Q: What does MACE-MPA-0 (machine-learned potential) give for ordered MgTi0.5Zr0.5O3 (R3)?
A: The lowest q = 0 optical phonon frequency ν_opt (minus sign if imaginary) is 186.5 cm-1.

Task: estimate the r2SCAN meta-GGA result for YGaAl2N4 (Pm).
Answer: lowest q = 0 optical phonon frequency ν_opt (minus sign if imaginary) 125.0 cm-1, ⟨ε∞⟩ 5.300 and long-wavelength index of refraction (isotropic average) 2.302

Q: What does Tersoff (force field) give for Ge (Ia-3) (P = 2 GPa)?
A: The lowest q = 0 optical phonon frequency ν_opt (minus sign if imaginary) is 112.3 cm-1.

Task: estimate the rev-vdW-DF2 result for MoAl (Cmmm).
Answer: lowest q = 0 optical phonon frequency ν_opt (minus sign if imaginary) 66.66 cm-1

Q: What does GGA-PBEsol give for ZrPtSi (F-43m)?
A: The lowest q = 0 optical phonon frequency ν_opt (minus sign if imaginary) is 213.5 cm-1.

Task: estimate the GGA-PBE result for nickeline (NiAs) (P = 10 GPa).
Answer: lowest q = 0 optical phonon frequency ν_opt (minus sign if imaginary) 129.1 cm-1

Task: estimate the PET-OMat-S (machine-learned potential) result for EuPd2Ge2 (P4/nmm).
Answer: lowest q = 0 optical phonon frequency ν_opt (minus sign if imaginary) 54.64 cm-1

Task: estimate the rev-vdW-DF2 result for GePbC2 (P-6m2).
Answer: lowest q = 0 optical phonon frequency ν_opt (minus sign if imaginary) -274.5 cm-1